amorphous SiO2, one HCl molecule, at one cell's bottleneck, in a ring of 9 Si and 9 O atoms, centred 2.51 Å from the nearest atom of the undisturbed glass, closest contact H to O 1.70 Å, at the transition state by r2SCAN+rVV10 (remark: a learned potential made the glass) → guest harm. vib. freq. (highest, glass fixed) 2700 cm-1, harmonic wavenumber ν̃ of the 2nd highest guest mode in a rigid glass matrix 530 cm-1, harmonic wavenumber ν̃ of the 3rd highest guest mode in a rigid glass matrix 360 cm-1, 4th highest harmonic frequency of the guest (host atoms fixed) 210 cm-1, 5th highest harmonic frequency of the guest (host atoms fixed) 80 cm-1
a-C:H with 36 at.% H (modeled as C96H54), one H2 molecule, at one cell's lowest site, centred 2.39 Å from the nearest atom of the undisturbed glass, closest contact H to H 2.29 Å, at rest by r2SCAN+rVV10 (remark: the glass is a bond-switching model) → guest harm. vib. freq. (highest, glass fixed) 4360 cm-1, harmonic wavenumber ν̃ of the 2nd highest guest mode in a rigid glass matrix 450 cm-1, harmonic wavenumber ν̃ of the 3rd highest guest mode in a rigid glass matrix 280 cm-1, 4th highest harmonic frequency of the guest (host atoms fixed) 220 cm-1, 5th highest harmonic frequency of the guest (host atoms fixed) 190 cm-1, 6th highest harmonic frequency of the guest (host atoms fixed) 150 cm-1
porous organosilicate glass (SiCOH) with a CH3:Si ratio of 2:3 (Si27C18O45H54 model), one triplet O2 molecule, at one cell's bottleneck, centred 2.96 Å from the nearest atom of the undisturbed glass, closest contact O to H 2.92 Å, at the transition state by r2SCAN+rVV10 (remark: the glass is a bond-switching model; the search can miss sites where the gas takes an electron or reacts; a lower path may be missing; the top is approximate, as no saddle converged) → guest harm. vib. freq. (highest, glass fixed) 1640 cm-1, harmonic wavenumber ν̃ of the 2nd highest guest mode in a rigid glass matrix 50 cm-1, harmonic wavenumber ν̃ of the 3rd highest guest mode in a rigid glass matrix 50 cm-1, 4th highest harmonic frequency of the guest (host atoms fixed) 50 cm-1
carbon-doped oxide (SiCOH) with one CH3 for every three Si (amorphous Si30C10O55H30 model), one Ne atom, at one cell's lowest site, centred 2.94 Å from the nearest atom of the undisturbed glass, closest contact Ne to H 2.95 Å, at rest by r2SCAN+rVV10 (remark: the glass is a bond-switching model) → guest harm. vib. freq. (highest, glass fixed) 70 cm-1, harmonic wavenumber ν̃ of the 2nd highest guest mode in a rigid glass matrix 50 cm-1, harmonic wavenumber ν̃ of the 3rd highest guest mode in a rigid glass matrix 40 cm-1
borophosphosilicate glass (Si28B6P4O75, B:P:Si = 3:2:14), one CO2 molecule, at one cell's bottleneck, in a ring of 8 Si, 1 B, 2 P and 11 O atoms, centred 1.85 Å from the nearest atom of the undisturbed glass, closest contact C to O 2.52 Å, at the transition state by r2SCAN+rVV10 (remark: the glass is a bond-switching model) → 7th highest harmonic frequency of the guest (host atoms fixed) 130 cm-1, 8th highest harmonic frequency of the guest (host atoms fixed) 120 cm-1
amorphous Si4O5N2, one Cl2 molecule, at one cell's bottleneck, in a ring of 8 Si, 4 N and 4 O atoms, centred 1.91 Å from the nearest atom of the undisturbed glass, closest contact Cl to O 2.50 Å, at the transition state by r2SCAN+rVV10 (remark: a learned potential made the glass; for the intact gas, which may also react with the glass) → guest harm. vib. freq. (highest, glass fixed) 530 cm-1, harmonic wavenumber ν̃ of the 2nd highest guest mode in a rigid glass matrix 290 cm-1, harmonic wavenumber ν̃ of the 3rd highest guest mode in a rigid glass matrix 280 cm-1, 4th highest harmonic frequency of the guest (host atoms fixed) 270 cm-1, 5th highest harmonic frequency of the guest (host atoms fixed) 180 cm-1
sp²-bonded amorphous BN, one Kr atom, at one cell's bottleneck, in a ring of 7 B and 7 N atoms, centred 1.55 Å from the nearest atom of the undisturbed glass, closest contact Kr to B 2.43 Å, at the transition state by r2SCAN+rVV10 (remark: the glass is a bond-switching model; bonds of the glass change) → guest harm. vib. freq. (highest, glass fixed) 260 cm-1, harmonic wavenumber ν̃ of the 2nd highest guest mode in a rigid glass matrix 170 cm-1
Si32P4O74 supercell representing PSG with Si/P = 8, one NH3 molecule, at one cell's lowest site, centred 2.05 Å from the nearest atom of the undisturbed glass, closest contact N to Si 1.99 Å, at rest by r2SCAN+rVV10 (remark: the glass is a bond-switching model) → 7th highest harmonic frequency of the guest (host atoms fixed) 890 cm-1, 8th highest harmonic frequency of the guest (host atoms fixed) 780 cm-1, 9th highest harmonic frequency of the guest (host atoms fixed) 420 cm-1, 10th highest harmonic frequency of the guest (host atoms fixed) 330 cm-1, 11th highest harmonic frequency of the guest (host atoms fixed) 220 cm-1, 12th highest harmonic frequency of the guest (host atoms fixed) 190 cm-1
OSG network (SiCOH) of composition Si22C22O33H66 with as many CH3 groups as silicon atoms, one NH3 molecule, at one cell's bottleneck, centred 1.79 Å from the nearest atom of the undisturbed glass, closest contact H to H 2.21 Å, at the transition state by r2SCAN+rVV10 (remark: the glass is a bond-switching model; what the saddle joins is unconfirmed; the barrier is only a lower bound for its path; a lower path may be missing) → 7th highest harmonic frequency of the guest (host atoms fixed) 330 cm-1, 8th highest harmonic frequency of the guest (host atoms fixed) 230 cm-1, 9th highest harmonic frequency of the guest (host atoms fixed) 200 cm-1, 10th highest harmonic frequency of the guest (host atoms fixed) 160 cm-1, 11th highest harmonic frequency of the guest (host atoms fixed) 100 cm-1